{"formula": "polar orthorhombic (Pca21) Hf0.5Zr0.5O2 with Si on 6.25% of the cation sites and uncompensated vacancies on 3.12% of the O sites", "case": "stress-free, one quasi-random Hf15Zr15Si2O62 cell", "xc": "r2SCAN+rVV10", "remark": "not checked against measurements; the polar phase is strongly distorted; uncertain, as one strain is very soft", "BH [GPa]": 194, "GH [GPa]": 81}